Calculated properties

## bare (0001) face of ruthenium, isopropanol adsorbed, 1.01 nm² surface unit cell
transition-state theory on rev-vdW-DF2//r2SCAN+rVV10 results
remark: this method missed its lab check on desorption
Arrhenius E_a for molecular desorption at 250 °C: 0.82 eV
decadic logarithm of the molecular desorption rate constant in s⁻¹ at 150 °C: 6.9
decadic logarithm of the molecular desorption rate constant in s⁻¹ at 250 °C: 8.8
decadic logarithm of the molecular desorption rate constant in s⁻¹ at 350 °C: 10.0
decadic logarithm of the molecular desorption rate constant in s⁻¹ at 450 °C: 10.9

## amorphous Si3N4 with 4.3 NH2 and 4.3 NH per 100 Å² of surface, Mo(CO)6 adsorbed on a full inhibitor layer of hexafluoroacetylacetone (enol) (bound by Hhfac + NH2* → C5HO2F6* + NH3; 1.7 per nm²), 1.16 nm² surface unit cell
transition-state theory on ωB97M-V//r2SCAN+rVV10 results
remark: not checked against measurements; one patch of a glass that a learned potential made; the slab has a lower form; with estimated vibrations
Arrhenius E_a for molecular desorption at 250 °C: 0.38 eV
decadic logarithm of the molecular desorption rate constant in s⁻¹ at 150 °C: 11.8
decadic logarithm of the molecular desorption rate constant in s⁻¹ at 250 °C: 12.7

## amorphous TiO2 film surface with an areal OH density of 4.1/nm², tricarbonyl(trimethylenemethane)ruthenium adsorbed on a full inhibitor layer of aniline (bound by aniline + OH* → C6H6N* + H2O; 2.7 per nm²), 1.46 nm² surface unit cell
transition-state theory on optB88-vdW//r2SCAN+rVV10 results
remark: not checked against measurements; one patch of a glass that a learned potential made; with estimated vibrations
Arrhenius E_a for molecular desorption at 250 °C: 0.98 eV
decadic logarithm of the molecular desorption rate constant in s⁻¹ at 150 °C: 5.9
decadic logarithm of the molecular desorption rate constant in s⁻¹ at 250 °C: 8.2
decadic logarithm of the molecular desorption rate constant in s⁻¹ at 350 °C: 9.7

## amorphous HfO2 film surface with an areal OH density of 6.7/nm², dicarbonyl(cyclopentadienyl)(ethyl)ruthenium adsorbed, 1.19 nm² surface unit cell
transition-state theory on optB88-vdW//r2SCAN+rVV10 results
remark: not checked against measurements; one patch of a glass that a learned potential made
Arrhenius E_a for molecular desorption at 250 °C: 1.04 eV
decadic logarithm of the molecular desorption rate constant in s⁻¹ at 150 °C: 5.8
decadic logarithm of the molecular desorption rate constant in s⁻¹ at 250 °C: 8.2
decadic logarithm of the molecular desorption rate constant in s⁻¹ at 350 °C: 9.8
decadic logarithm of the molecular desorption rate constant in s⁻¹ at 450 °C: 11.0

## amorphous SiO2 film surface with an areal OH density of 4.1/nm², tetrakis(dimethylamido)zirconium adsorbed, 1.45 nm² surface unit cell
transition-state theory on ωB97M-V//r2SCAN+rVV10 results
remark: not checked against measurements; one patch of a glass that a learned potential made; the slab has a lower form
Arrhenius E_a for molecular desorption at 250 °C: 1.20 eV
decadic logarithm of the molecular desorption rate constant in s⁻¹ at 150 °C: 6.9
decadic logarithm of the molecular desorption rate constant in s⁻¹ at 250 °C: 9.6
decadic logarithm of the molecular desorption rate constant in s⁻¹ at 350 °C: 11.4
decadic logarithm of the molecular desorption rate constant in s⁻¹ at 450 °C: 12.8

## bare Pt(111), MoO2Cl2 adsorbed, 1.07 nm² cell
transition-state theory on r2SCAN+rVV10 results
remark: its electronic state is in doubt; the adsorbed molecule has a nearly broken bond
Arrhenius E_a for molecular desorption at 250 °C: 1.61 eV
log10 of the pre-exponential factor for molecular desorption in s⁻¹ at 250 °C: 17.6
decadic logarithm of the molecular desorption rate constant in s⁻¹ at 150 °C: -1.6
decadic logarithm of the molecular desorption rate constant in s⁻¹ at 250 °C: 2.1
decadic logarithm of the molecular desorption rate constant in s⁻¹ at 350 °C: 4.6
decadic logarithm of the molecular desorption rate constant in s⁻¹ at 450 °C: 6.3

## amorphous Al2O3 film surface with an areal OH density of 7.2/nm², Mo(CO)6 adsorbed on a full inhibitor layer of methanesulfonic acid (bound by MeSO3H + OH* → CH3SO3* + H2O; 3.6 per nm²), less one molecule per cell,, 1.11 nm² surface unit cell
transition-state theory on optB88-vdW//r2SCAN+rVV10 results
remark: not checked against measurements; one patch of a glass that a learned potential made; the slab has a lower form; with estimated vibrations
Arrhenius E_a for molecular desorption at 250 °C: 0.72 eV
decadic logarithm of the molecular desorption rate constant in s⁻¹ at 150 °C: 7.8
decadic logarithm of the molecular desorption rate constant in s⁻¹ at 250 °C: 9.5
decadic logarithm of the molecular desorption rate constant in s⁻¹ at 350 °C: 10.6

## bare Mo(110), (dimethylamino)dimethyl(3,3,3-trifluoropropyl)silane adsorbed, 1.12 nm² cell
transition-state theory on optB88-vdW//r2SCAN+rVV10 results
remark: not checked against measurements
Arrhenius E_a for molecular desorption at 250 °C: 1.30 eV
decadic logarithm of the molecular desorption rate constant in s⁻¹ at 150 °C: 4.3
decadic logarithm of the molecular desorption rate constant in s⁻¹ at 250 °C: 7.3
decadic logarithm of the molecular desorption rate constant in s⁻¹ at 350 °C: 9.3
decadic logarithm of the molecular desorption rate constant in s⁻¹ at 450 °C: 10.7